Simulation summary

* (10-11)-oriented hexagonal perovskite BaVS3 surface, half a layer of S termination above V and, on the other side, half a layer of S termination above BaS: DFT (r2SCAN) average surface energy 0.25 J/m2, mean tensile surface stress τ (in-plane average) 0.3 N/m
* (10-11)-oriented As1 In1 Te1 Zn1 surface (R3m), Te termination above In and, on the other side, Zn termination above As: r2SCAN+rVV10 average surface energy 0.80 J/m2, mean tensile surface stress τ (in-plane average) 0.2 N/m
* (0 0 1)-oriented Er1 Ni1 Si3 surface (Cmmm), NiSi2 termination above ErSi and, on the other side, ErSi termination above NiSi2: DFT (r2SCAN) average surface energy 1.83 J/m2, mean tensile surface stress τ (in-plane average) 1.4 N/m
* (1 1 0)-oriented 6H-SrIrO3 surface, half a layer of O termination above Ir (out of SrIr) and SrIr and, on the other side, Sr (out of SrIr) termination above O, half a layer of O and O: DFT (r2SCAN) average surface energy 1.27 J/m2, mean tensile surface stress τ (in-plane average) 0.2 N/m
* (1 0 0)-oriented Al4 Ir5 Mn1 surface (P4/mmm), Mn0.5Al2.5 (out of MnAl4) termination above 5 Ir and, on the other side, Mn0.5Al1.5 (out of MnAl4) termination above 5 Ir: DFT (r2SCAN) average surface energy 2.97 J/m2, mean tensile surface stress τ (in-plane average) 2.7 N/m
* (0 1 1)-oriented Mn1 N3 U2 surface (Immm), Mn termination above N and, on the other side, N termination above U: DFT (r2SCAN) average surface energy 1.84 J/m2, mean tensile surface stress τ (in-plane average) -0.4 N/m
* (1 1 0)-oriented Be1 Cd1 P4 Si2 surface (I-4), P termination above BeSi and, on the other side, CdSiP2 termination above P: DFT (r2SCAN) average surface energy 0.92 J/m2, offset of the empty surface band minimum below the bulk CBM 0.70 eV, mean tensile surface stress τ (in-plane average) 0.9 N/m
* (0 0 1)-oriented Mg1 Sc1 Se4 Y1 surface (Imma), half a layer of Mg termination above 2 Se and, on the other side, half a layer of Mg termination above Sc2Se4: r2SCAN+rVV10 average surface energy 0.63 J/m2, mean tensile surface stress τ (in-plane average) 0.9 N/m